Computed values

G0W0 from r²SCAN, before the exciton run on rhombohedral Sc2GeTe4 (R-3m) finished: calculated G0W0 band gap without excitonic effects = 1.37 eV
G0W0 from r²SCAN, before the exciton run on rhombohedral RbBrO3 (R3m) finished: calculated G0W0 band gap without excitonic effects = 7.02 eV
G0W0 from r²SCAN, before the exciton run on rhombohedral NaBS2 (R-3c) finished: calculated G0W0 band gap without excitonic effects = 4.35 eV
G0W0 from r²SCAN, before the exciton run on double perovskite Ba2ZnWO6 finished: calculated G0W0 band gap without excitonic effects = 4.84 eV
G0W0 from r²SCAN, before the exciton run on beta-NaFeO2-type ZnGeN2 finished: calculated G0W0 band gap without excitonic effects = 3.45 eV